First-principles data

At the DFT (r2SCAN) level, HfZr$_2$N (Immm, no. 71) (biaxially strained by +1.5% in the (001) plane) (remark: doubtful) shows a ΔE vs. the undeformed cell of 8.309 meV/atom. At the MACE-MPA-0 (machine-learned potential) level, Sc$_3$HfN$_4$ (Cmmm, no. 65) (uniaxial strain ε = -2% along [001]) shows a ΔE vs. the undeformed cell of 6.368 meV/atom and a uniaxial stress (+ tensile, − compressive) of -9.057 GPa. According to r2SCAN+rVV10, GST124 (R3m, no. 160) ([1$\bar{1}$00]–[0001] shear strain: +2.25%) has a ΔE vs. the undeformed cell of 0.721 meV/atom and a tangential stress of 0.348 GPa. At the PET-OMat-S (machine-learned potential) level, Rh$_4$CuAl$_5$ (P4/mmm, no. 123) (biaxially strained by +2.4% in the (001) plane) shows a ΔE vs. the undeformed cell of 9.118 meV/atom and a direction-averaged in-plane stress σ$_{ip}$ (positive for tension) of 4.199 GPa.